Calculated properties

| crystal | space group | theory | ΔHf [eV atom⁻¹] | experiment |
|---|---|---|---|---|
| disodium cyanamide | Fdd2, orthorhombic | r²SCAN+rVV10 | -0.56 | - |
| BeCl2 | I-42d | r²SCAN+U | -1.62 | BeCl2 (α): formation enthalpy -490.4 kJ/mol (298 K) |
| ScZrNb | I4mm, tetragonal | PBEsol | 0.13 | - |
| Na3PaSe4 | P2/c, monoclinic | r²SCAN+rVV10 | -1.53 | - |
| AgMn3F10 | C2/m, monoclinic | PBE | -2.23 | - |
| Mg2MnH7 | P-421m, tetragonal | r2SCAN | -0.21 | - |
| LiEuO2 | P21/c, monoclinic | r2SCAN | -2.68 | - |
| NaAgCl4 | I4/mcm, tetragonal | HSEsol | -0.81 | - |
| LiReO3 | R3c | r2SCAN | -1.87 | - |
| UN | Fm-3m | PBE | -1.28 | formation enthalpy -1.505 eV/atom (calorimetry) |
| Fe3Ni | Pm-3m, cubic | r2SCAN | -0.04 | - |
| Cu5HgS4 | C2, monoclinic | r2SCAN | -0.22 | - |
| Sc8Ru4Rh3 | Pm-3m, cubic | r2SCAN | -0.75 | - |
| Hf3Ta3Pt7Sn7 | R3, rhombohedral | PBE | -0.66 | - |
| Sn3Se4 | Pbam, orthorhombic | PBE | -0.39 | - |
| cesium tetrafluoroborate | I41/amd, tetragonal | r²SCAN0 | -3.35 | CsBF4 (Pnma): formation enthalpy -1887.8 kJ/mol (298 K) |
| ThIr2P2 | P4/nmm | r2SCAN | -1.15 | - |
| potassium hexafluorochromate(IV) | Fm-3m, cubic | PBE | -2.74 | - |
| ScHCl | R-3m, rhombohedral | vdW-DF3-opt2 | -1.53 | - |
| Cs2CoO3 | Cc, monoclinic | r²SCAN+U | -1.30 | - |
| ZrMn4P2 | Cmmm | r2SCAN | -0.58 | - |
| Ca6N | R-3 | r²SCAN+rVV10 | -0.36 | - |
| CsMgAs | P4/nmm, tetragonal | r2SCAN | -0.83 | - |
| tantalum phosphide | I41md, tetragonal | r2SCAN | -1.03 | - |
| MgCd3Te4 | R3m, rhombohedral | r²SCAN+D3 | -0.66 | - |
| ilmenite-type zinc metatitanate | - | r2SCAN | -2.65 | formation enthalpy -309.1 kcal/mol (298 K) |
| Mn5Co3As2 | P42/mmc, tetragonal | r2SCAN | -0.22 | - |
| ScNi2B2 | I4/mmm, tetragonal | r²SCAN+rVV10 | -0.62 | - |
| KLaO2 | R-3m, rhombohedral | r²SCAN+rVV10 | -2.91 | - |
| Ta2Au | I4/mmm, tetragonal | PBE | 0.06 | - |
| LuFe2HfO6 | P21/m, monoclinic | r²SCAN+U | -2.83 | - |
| RaSr2TeO6 | I-4, tetragonal | r2SCAN | -2.50 | - |